First-principles data

Within ωB97M-V//r2SCAN+rVV10, H2 on clean amorphous InGaZnO4 (coverage 0.86 per nm², intact) (remark: not checked against measurements; one small patch, and a learned potential made the glass) is found to have an adsorption energy E_ads (negative = exothermic) of -0.21 eV.

the reaction Zr(N(CH3)2)* → Zr(CH3NCH2)* + H* on Si-terminated ZrSi2(021) (axes c < a < b) was studied in r2SCAN+rVV10//rev-vdW-DF2 (remark: this method puts whole depositions too far uphill), where its ΔE_r (each adsorbed species calculated separately) equals 0.19 eV.

An ordered monolayer of the silanetriol C8H20O3Si (O-H* + R-Si(OH)3 → O-Si(OH)2R* + H2O, R = octyl) on 4H-SiC(0001), with one OH on each top Si atom (4.88 molecules per nm², 2 per cell) was studied in rev-vdW-DF2 (remark: this kind of calculation missed its lab check; on the hexagonally stacked one of this polytype's two terraces; such tilts were far too large; the silanes aren't cross-linked), where its tail tilt ⟨θ⟩ from the surface normal equals 29 °.

the reaction H2* → 2 H* on N-terminated ε-TaN(10-11) was studied in harmonic transition-state theory on r2SCAN+rVV10//rev-vdW-DF2 (remark: the same calculation in rev-vdW-DF2 missed its lab check on barriers; it probably has a faster way to split; no saddle, as the path falls straight to the products; a reactant or product has no intact minimum), where its base-10 logarithm of the per-site reverse rate constant in s⁻¹ at 300 °C and unit coverages equals 1.7.

A surface O atom (bonded to H and Si, and to Hf of the adsorbate; level with the adsorbate-free surface's top heavy atom) beside the adsorbed product of the step O-HfCl3* + N2H4 → O-HfCl2(NHNH2)* + HCl (earlier: HfCl4 binds at O-H and loses Cl as HCl) on α-cristobalite SiO2(101) surface with 4.9 single silanol groups per nm² (coverage 0.61 per nm²) was studied in r2SCAN on r2SCAN+rVV10 geometries (remark: the product may have lower forms), where its ground-state QTAIM charge of O equals -1.47 e and its Bader charge on O in the core-hole state, including the charge of the hole equals -0.90 e.

Co(CH3C(O)CHC(CH2)O)(acac) adsorbed on Co/Si-terminated CoSi(100) (acac: acetylacetonate) was studied in rev-vdW-DF2, where its length of the longest C-C bond within the adsorbed species equals 1.51 Å, its maximum Co–O bond distance in the adsorbate equals 1.98 Å and its maximum C–O bond distance in the adsorbate equals 1.44 Å.

Within CCSD(T)//ωB97X-D3(BJ), the gas-phase dissociative ionization e⁻ + ScEtCl2 → ScEtCl + Cl⁺ + 2 e⁻ (remark: not checked against measurements) is found to have a thermochemical threshold at 0 K of 18.41 eV.

Within RPBE//rev-vdW-DF2, the H-elimination step cyclo[C(CH2CH3)CH2CH2CH2CH]* → cyclo[C(CH2CH3)CH2CH2CHCH]* + H* on an Ir(111) slab (remark: not checked against measurements) is found to have a ΔE_r (each adsorbed species calculated separately) of -0.20 eV.

Within RPBE on rescaled r2SCAN geometries, a free-standing [111] NW (diameter 0.61 nm) of tungsten [No. 229] (5 atoms per repeat) (remark: this method missed its lab check on elements' work functions) is found to have a Φ of 4.18 eV.

silicon nitride [No. 176] (β-Si3N4-type structure, in biaxial tension in (10-10), equal strains in the plane, free along its normal) was studied in r²SCAN, where its in-plane normal stress along [0001] at maximum stress (tension positive) equals 47.9 GPa, its normal stress along the in-plane direction transverse to [0001] at the highest stress (tensile positive, compressive negative) equals 40.9 GPa, its smallest silicon–nitrogen separation at maximum stress between atoms that were neighbours at zero strain equals 1.73 Å and its largest separation of initially neighbouring silicon and nitrogen atoms at the highest stress reached equals 1.92 Å.

the reaction Si3H8* + Br* → SiH3SiH2SiH2* + HBr* on Si-terminated C49-TiSi2(021) (axes a < c < b) was studied in r2SCAN+rVV10//rev-vdW-DF2 (remark: the same calculation in rev-vdW-DF2 missed its lab check; an adsorbate has partly split), where its transition-state energy relative to the separately adsorbed reactants equals 1.48 eV.

Within transition-state theory with Eckart tunneling on PW6B95-D3(BJ)//ωB97X-D3(BJ) (ωB97X-V for some structures), the gas-phase reaction MoOCl4 + SiF(OH)(OSiH3)2 → Mo(OSiF(OSiH3)2)(OH)Cl4 (second reactant: a molecular model of a silanol beside a fluoride; surface modeled: silica) (remark: not checked against measurements) is found to have a log10 k at 100 °C (high-pressure limit, k in cm³ molecule⁻¹ s⁻¹) of -28.4, a log10 k at 200 °C (high-pressure limit, k in cm³ molecule⁻¹ s⁻¹) of -26.0, a log10 k at 300 °C (high-pressure limit, k in cm³ molecule⁻¹ s⁻¹) of -24.5 and a log10 k at 400 °C (high-pressure limit, k in cm³ molecule⁻¹ s⁻¹) of -23.3.

The reaction [C2H5S]* + HfCp(NMe2)3 → NMe2* + [C2H5S]Hf(C5H5)(NMe2)2 (HfCp(NMe2)3 = (cyclopentadienyl)tris(dimethylamido)hafnium) at a full inhibitor layer of ethanethiol (bound by EtSH + OH* → C2H5S* + H2O; 3.3 per nm²) on amorphous HfO2 with 6.7 OH per 100 Å² of surface (1.19 nm² cell) was studied in r2SCAN+rVV10 (remark: an unconfirmed saddle; one patch of a glass that a learned potential made), where its shorter reacting Hf–S bond distance at the saddle point equals 2.58 Å, its longer of the two Hf-S distances involved in the reaction at the transition state equals 2.81 Å, its shorter reacting N–Hf bond distance at the saddle point equals 2.26 Å and its longer of the two N-Hf distances involved in the reaction at the transition state equals 3.23 Å.

Within harmonic transition-state theory on rev-vdW-DF2, C2H5(ads) → C2H4(ads) + H(ads) on Al-terminated θ-phase CuAl2(001) (remark: this method missed its lab check on barriers) is found to have a log10(k_f/s⁻¹) at 200 °C of 0.6, a log10(k_f/s⁻¹) at 300 °C of 2.7, a log10(k_f/s⁻¹) at 400 °C of 4.2 and a base-10 logarithm of the per-site reverse rate constant in s⁻¹ at 300 °C and unit coverages of 4.4.

Within PBE0-D3(BJ), the gas-phase reaction GeMe3(OEt) → GeHMe3 + MeCHO is found to have a transition-state imaginary wavenumber (magnitude) of 513 cm-1, a R_TS(C-H) for bond breaking of 1.313 Å, a R_TS(Ge-O) for bond breaking of 2.292 Å and a transition-state Ge-H bond length (bond being formed) of 1.752 Å.

Interstitial Cl at the basal ⟨a⟩ edge dislocation in Ru [P63/mmc] (Burgers vector 1/3⟨11-20⟩, line along ⟨1-100⟩, glide plane (0001), one defect per 9.3 Å of line) was studied in RPBE on PBEsol geometries (remark: the same calculation in r2SCAN missed its lab check in other metals), where its binding energy to the dislocation (positive = attractive) equals 5.10 eV.